Simulation summary

rhombohedral Sc₄Pt₃Ag (R-3m, rhombohedral), Hᵢ⁰ defect, 32-atom cell by WC -> density of electronic states g(E) within roughly 0.4 eV on either side of the Fermi level 0.695 states/eV per atom
tetragonal RuIrCuAl(110) surface (P4mm, tetragonal), 8.1 Å film by r2SCAN+D3(BJ) -> density of electronic states g(E) within roughly 0.2 eV on either side of the Fermi level 0.744 states/eV per atom
Ag2FeSiS4 (Pc), neutral S vacancy (site 3 of 4), 32-atom cell by r2SCAN -> density of electronic states g(E) within roughly 0.4 eV on either side of the Fermi level 0.149 states/eV per atom, spin polarization around the Fermi energy -98.45 %, total magnetization of the cell 16 μB, maximum spin magnetic moment on a single atom 3.367 μB
monoclinic Y₃CoTe (P2₁/m, monoclinic) by BEEF-vdW (remark: doubtful: it includes the strain energy of another functional's geometry) -> enthalpy of formation -0.62 eV atom⁻¹